Crystal  Symmetry  Case  Functional  Remark  Result
amorphous In-Zn oxide (In:Zn = 1:3)  -  O atom (bonded to 1 In and 3 Zn; to 1 In and 4 Zn without the defect; 3.06 Å from the defect) at an O vacancy holding two H (charge +2; as one H on metal and a hydroxyl; the missing O was bonded to 1 In and 3 Zn; nearest metals In at 1.9 Å, Zn at 2.2 Å, Zn at 2.2 Å, Zn at 2.3 Å and In at 3.3 Å)  LAK on r2SCAN geometries  such values missed their lab check; a learned potential made the glass  oxygen-17 quadrupolar coupling C_Q 2.80 MHz
amorphous Si3N4 with 4.3 NH2 and 4.3 NH per nm²  -  etch step (*N)3Si(NH2) + HCl(g) → (*N)2SiCl(NH2) + *NH (HCl breaking the Si-N back bond), at a site where one Si atom starts bonded to N at 1.73, N at 1.73, N at 1.79, N at 1.79 Å, 1.16 nm² cell  ωB97M-V//r2SCAN+rVV10  r2SCAN+rVV10 missed its lab check on barriers; a higher saddle may lie on the way; its edge-sharing tetrahedra may be unusually reactive; one patch of a glass that a learned potential made; one site of one small amorphous model; the saddle covers only a later part of the step; the saddle covers only part of the step; the surface is metastable, as it has a lower form  transition-state energy relative to the final state, E_TS − E_FS 0.10 eV
amorphous In-Ga-Zn-O (In:Ga:Zn = 1:4:1)  -  O atom (bonded to 1 In and 2 Ga; 2.68 Å from the defect) at an O vacancy (charge 0; the missing O was bonded to 1 In and 2 Ga; nearest metals Ga at 1.8 Å, In at 1.8 Å, Ga at 2.6 Å, Ga at 3.3 Å and Ga at 3.3 Å)  LAK on r2SCAN geometries  such values missed their lab check; a learned potential made the glass  oxygen-17 quadrupolar coupling C_Q -4.26 MHz
reactant complex of the gas-phase protolysis TaH3Cp2 + CH3CH2OH → TaH2(CH3CH2O)Cp2 + H2  -  singlet spin state  PW6B95-D3(BJ)//ωB97X-D3(BJ)  not checked against measurements  H(298 K) − ΣH(free reactants, 298 K) -27.2 kJ/mol
ZrB2  P6/mmm  dissolved Sb, rich limits set by the pure elements or spontaneous vacancies, ignoring other compounds  PBEsol on r2SCAN geometries  the same calculation in r2SCAN missed its lab check; may not be converged with the cell's size; this route is in doubt  activation energy for Zr-vacancy-mediated diffusion at equilibrium under Zr-rich conditions, referenced to the most stable site 11.79 eV; activation energy for Zr-vacancy-mediated diffusion at equilibrium under B-rich conditions, referenced to the most stable site 6.91 eV
an extra Ni atom in amorphous Ta2O5  -  mean over cells' lowest sites  PBEsol on r2SCAN geometries  not checked against measurements; a learned potential made the glass  ε(2+/3+) − E_v 0.90 eV; ε(1+/2+) − E_v 1.92 eV; ε(0/1+) − E_v 2.29 eV
low-cristobalite SiO2(101) (single-silanol coverage: 4.9 nm⁻²)  -  band of the rock of CH3 bonded to Al (mixed with the motion of the slab's own bonds; antisymmetric Al-O stretch of O bonded to two Al and C; the lower in wavenumber of 2 such; 6 modes per cell) at the reacting site after the step O-SiMe3* + [AlMe2(OiPr)]2 → O-Al2Me3(OiPr)2* + SiMe4 (earlier: SiMe3(NMe2) binds at O-H and loses NMe2 as HNMe2), cell covering 1.6 square nanometres  r2SCAN+rVV10  the product may have lower forms; less sure, as it couples to atoms that were held  contrib. of named motion to band 42 %
Ga-Zn-O in the amorphous phase (Ga:Zn at. ratio 1:1)  -  O atom (neighbours Ga at 1.88 Å (which has 4 O), Zn at 1.94 Å (4 O), Zn at 1.95 Å (4 O), Ga at 2.32 Å (5 O)), pristine, quenched model 5, 1 eV broadening, energies calibrated against the measured ZnO peak  LAK with a full core hole on r2SCAN geometries  such values missed their lab check; a learned potential made the glass  O K-edge absorption onset at a cross section of 0.25 Mb 532.39 eV; normalized first moment of the O K-edge XAS spectrum over 528–548 eV 538.80 eV; energy of the 1st of 4 peaks in the oxygen K-edge X-ray absorption spectrum 534.1 eV; O K-edge absorption peak energy (2nd of 4 peaks) 537.6 eV; O K-edge XANES peak position (peak 3 of 4) 540.6 eV; O K-edge NEXAFS peak position (4th of 4) 543.0 eV
periodic (111) heterostructure of alternating BaTiO3 and BaSnO3 perovskite layers  -  2 cation layers alternating with 2, no applied stress, R-3m space group  r2SCAN+rVV10  not checked against measurements; its symmetry isn't settled  mean distance between barium and its coordinating neighbours 2.865 Å; minimum bond length around Ba 2.830 Å; effective number of nearest neighbors around Ba 12.0; max. Ba displacement from ideal site 0.04 Å; mean distance between titanium and its coordinating neighbours 1.990 Å; minimum bond length around Ti 1.974 Å
Si(100)-(2×1):H with one H per dimer atom  -  etch step F2(g) → F (on the site's neighbour Si) + F (on the site's own Si), with the surface's Si-Si parted (the first reaction of F2 near the Si-Si dimer bond of (*Si)2(*SiH)SiH; doped with As; As in place of a subsurface Si, two bonds from the site), computational cell spanning 1.18 nm² in the surface plane  HSE06-D3(BJ)//r2SCAN+rVV10  not checked against measurements; a state is metallic, and so sensitive to the k-mesh; for very heavy doping, and the dopant's effect is uncertain by about 0.1 eV; its electronic state is in doubt  reaction energy from separated reactants to product -6.55 eV
cation–anion co-doped tetragonal Hf0.5Zr0.5O2 (P42/nmc) with Al on 6.25% of cation sites and H on 3.12% of anion sites  -  fully relaxed, single Hf15Zr15Al2O62H2 SQS  DFT-LDA  not checked against measurements; the tetragonal cell is distorted, and is tetragonal only on average; the cell is held, and may deform if free  average high-frequency dielectric constant ε_∞ 5.29
zinc-blende ZnTe  -  interstitial hydrogen atom, charge -1, C2v symmetry, local vibrational mode: the 3rd highest of 4, a bend or wag of H across its bonds to Zn and Zn  r²SCAN  -  harmonic frequency shift on replacing the defect's hydrogen with deuterium -197.4 1/cm; ν(H)/ν(D) (harmonic, H → D at the defect) 1.410
interstitial Mo in amorphous SrTiO3  -  in charge state +4, mean value across supercells  HSE06 on r2SCAN geometries  not checked against measurements; a learned potential made the glass; a saddle is unconfirmed; a lower path may be missing  energy barrier to migrate 10 Å from the most stable site 5.48 eV
interstitial O atom close to the interface of HfO2/SiO2 with Si0.5Ge0.5(001) pseudomorphically strained to Si  -  0.8 Å into the amorphous SiO2 from interface 1, the upper (001) face of Si0.5Ge0.5 against SiO2, bonded to 2 Si at charge 0, bonded to 2 Si at charge -2, Fermi level at the VBM of Si0.5Ge0.5, against O2 molecules  r²SCAN  one site in one model; includes a wider rearrangement of the stack; its rebonding leaves an atom further out short of a bond; not converged with the cell's size; its depth differs with its charge; not checked against measurements  formation energy of the -2 charge state -1.69 eV
an extra B atom in amorphous TiSi  -  in one cell, at the highest saddle of the easiest endless path, with nearby atoms Si 1.97, Si 1.98, Ti 2.14, Ti 2.15, Ti 2.45 Å away  r²SCAN  a learned potential made the glass  q_Bader(B) -1.89 e; approximate partial volume of B 11.8 Å3; greatest distance moved by a host atom (one of the titanium atoms) 0.99 Å
2H-stacked WSe2 (P63/mmc) in which bromine substitutes for 1.56% of the selenium atoms (impurity density 5.0×10²⁰ cm⁻³)  -  bulk layered material, ordered neutral dopants, lattice constants fixed at pristine r2SCAN+rVV10 values, SOC neglected  r2SCAN on r2SCAN+rVV10 geometries  not checked against measurements  energy of the conduction-band valley on the K→H line at 0.25 of its length relative to the CB minimum, undoped host 0.255 eV; doping-induced change in the energy of the conduction valley at 0.25 of the way along K→H relative to the CBM 0.064 eV; K valley depth below the valence band maximum (undoped host) 0.225 eV; change in the K-point valence valley depth below the VBM due to doping -0.010 eV
cubic SrTiO3 (Pm-3m) with Ce at 6.25% of the Ti positions and a dopant density of 1.0 × 10²¹ /cm³  -  periodic dopants in charge state q = 0, undoped lattice parameters from r2SCAN, w/o SOC  TASK on r2SCAN geometries  not checked against measurements; forms that distort the whole host were lower  shift of the lowest split CBM level upon doping 0.067 eV; spectral weight carried by the lowest level arising from the conduction-band-edge splitting 74 %; doping-induced shift of the second-lowest level of the split conduction band edge 0.354 eV; unfolding weight of the second CBM sublevel in order of increasing energy 22 %
breakup of surface-bound SiH2Br2 into an adsorbed SiHBr2 fragment and one hydrogen adatom on the scandium/silicon-terminated (010) face of ScSi (c the shortest axis, b the longest)  -  -  rev-vdW-DF2  this method missed its lab check; it probably has a faster way to split; further bonds break past the saddle; the top lies below the separated reactants or products  transition-state level on the energy profile, with the gas-phase reactant as zero -2.58 eV
Ga-Zn-O in the amorphous phase (Ga:Zn at. ratio 2:1)  -  mean spectrum of 8 random O atoms, pristine, quenched model 1, 1 eV broadening, energies calibrated against the measured ZnO peak  LAK with a full core hole on r2SCAN geometries  such values missed their lab check; a learned potential made the glass  O K-edge absorption onset at a cross section of 0.25 Mb 532.73 eV; normalized first moment of the O K-edge XAS spectrum over 528–548 eV 538.75 eV; photon energy hν of the single maximum in the O K-edge photoabsorption cross-section 534.9 eV
α-Al2O3  R-3c, #167  hafnium-on-aluminum substitution neighboring a fluorine-on-oxygen substitution, charge +1, spin 1/2, about C1 symmetry, nucleus: Al with 5 O at 1.77 to 2.03 Å, 2.8 Å from the atom with the most spin  HSE  the sign means little, as η is near 1  ²⁷Al C_Q 5.90 MHz; EFG asymmetry (V_xx − V_yy)/V_zz 0.91
Ru  P63/mmc, #194  Ta randomly substituted for Ru, 3.1 for every 100 atomic sites of the perfect crystal  GGA-PBEsol  -  shortest Ta–Ta distance 2.78 Å; closest Ta···Ru contact 2.58 Å; shortest Ru–Ru distance 2.58 Å
SiMe3(NHSiMe3) adsorbed on bare hexagonal La2O3(0001)  -  adsorbed without dissociation, 0.83/nm²  r2SCAN+rVV10  -  net atoms-in-molecules (Bader) charge on the adsorbate -0.03 e; vacuum-level change caused by the adsorbate -0.35 eV
w-AlN  -  platinum-on-aluminum substitution, μ_tot(q = +1) = 2 μB, μ_tot(q = 0) = 3 μB  r²SCAN  such values missed their lab check  lattice relaxation energy in charge state +1, starting from the relaxed structure of charge state 0 0.66 eV; Huang–Rhys factor S for relaxation in charge state +1 from the geometry of charge state 0 24; effective mode energy in charge state +1, one-dimensional +1/0 configuration coordinate 21 meV; lattice relaxation energy in charge state 0, starting from the relaxed structure of charge state +1 0.79 eV; Huang–Rhys factor S for relaxation in charge state 0 from the geometry of charge state +1 27; effective mode energy in charge state 0, one-dimensional +1/0 configuration coordinate 23 meV
Ga-Zn-O in the amorphous phase (Ga:Zn at. ratio 1:5)  -  Zn atom (bonded to 4 O at 1.96 to 2.03 Å), no defects, quench #3  r2SCAN with semicore states  such values missed their lab check; a learned potential made the glass  QCC C_Q for Zn-67 -24.0 MHz
bare Ti(0001)  -  surface Ti atom (bonded to 9 Ti, and to Co of the adsorbate; level with the adsorbate-free surface's top heavy atom) beside the adsorbed product of the step CoCp(CO)2 → Co(C5H5)(CO)* + CO*, coverage 0.84 per nm²  r2SCAN on r2SCAN+rVV10 geometries  the product may have lower forms  net Bader charge of the titanium atom in the ground state 0.32 e; Q_Bader of Ti (final state, incl. core-hole charge) -0.33 e
diamond (C)  -  tin at a substitutional site neighboring boron at a substitutional site, charge state +1, C_3v symmetry  r²SCAN  -  average distance between the defect B atom and 3 neighboring C atoms 1.526 Å; total spin magnetic moment 0 Bohr magnetons
Ti2CN  I41/amd  Au on C's site, an ordered alloy  r²SCAN  not checked against measurements  heat of solution of gold (references: bulk Au, diamond-phase carbon) 6.11 eV
NH2NH on I-precovered Mo(321) (5.4 I/nm²)  -  1.11 nm² of surface per periodic cell  RPBE//rev-vdW-DF2  the same calculation in rev-vdW-DF2 missed its lab check on clean surfaces; the layer rearranges into a higher form than its reference, and a lower one may exist  formation energy referenced to gas-phase NH3 and H2 1.65 eV; adsorption energy difference from the bare surface (positive if weaker) 1.11 eV
H3O⁺-mediated Si–O bond hydrolysis in Si(OH)3–OSi(OH)3 (SiO2 cluster model) in aqueous solution  -  with 6 extra explicit water molecules and 1 M etchant, via an associative route other than the lowest route identified  ωB97M-V/C-PCM//B3LYP-D4  this method missed its lab check; probably too high, as the hydronium must stay beside the bond  activation free energy at 25 °C (largest rise from the reactants or any earlier minimum) 94.7 kJ/mol
perovskite SrHfO3 supercell of 8 formula units with 1 Hf replaced by In and another 1 by Ta  -  stress-free P-1 cell, most stable atomic arrangement found  r2SCAN+rVV10  not checked against measurements  O contribution to the valence band maximum 0.86; In contribution to the valence band maximum 0.09; fraction of Ta character at the bottom of the conduction band 0.49; fraction of Hf character at the bottom of the conduction band 0.37; fraction of O character at the bottom of the conduction band 0.09
the reactant complex of the gas-phase ligand exchange Al(CH3)2Cl + Al(N(CH3)2)3 → Al(N(CH3)2)(CH3)Cl + Al(N(CH3)2)2(CH3)  -  singlet  ωB97X-D3(BJ)  -  aluminum–carbon distance for the bond that the reaction forms 3.89 Å; Al-C MBO (bond formed on reaction) 0.00
TiN  Fm-3m, #225  (243)-oriented surface, unreconstructed step, vicinal (111) with N-terminated terraces, second-lowest-energy edge in PBEsol at midway chemical potentials, least-coordinated atom N (2 neighbours), stoichiometric  LDA on rescaled PBEsol geometries  not checked against measurements; may include a rearrangement that the flat terrace's cell can't make  surface formation energy (chemical potentials midway between the pure elements' limits) 4.4 J m⁻²